Simulation summary

| formula | system | method | remark | result |
|---|---|---|---|---|
| melt-quenched amorphous InGaZnO4 (quench rate 270 K/ps) | O atom (bonded to 1 In and 2 Ga; 3.91 Å from the defect) at an O vacancy holding two H (charge +2; as one H on metal and a hydroxyl; the missing O was bonded to 3 Zn; nearest metals Zn at 1.8 Å, Zn at 2.2 Å, Zn at 2.5 Å, Zn at 3.2 Å and In at 3.7 Å) | LAK on r2SCAN geometries | such values missed their lab check; a learned potential made the glass | nuclear quadrupole coupling constant C_Q of ¹⁷O 4.40 MHz |
| bare W(100) surface | one impact of a neutral 8 eV He atom, incident along the normal, on a line that passes 1.45 Å from W at the top and 1.35 Å from W 1.5 Å below the top, slab at 0 K, depths below the host's highest atom, negative above it | r2SCAN molecular dynamics | one trajectory, not a mean | nearest-neighbor distance of the projectile at t = 0.7 fs 3.49 angstrom; nearest-neighbor distance of the projectile at t = 4 fs 2.91 angstrom; nearest-neighbor distance of the projectile at t = 7.3 fs 2.37 angstrom; nearest-neighbor distance of the projectile at t = 10.8 fs 1.90 angstrom; nearest-neighbor distance of the projectile at t = 14.5 fs 1.58 angstrom; nearest-neighbor distance of the projectile at t = 15.3 fs 1.56 angstrom |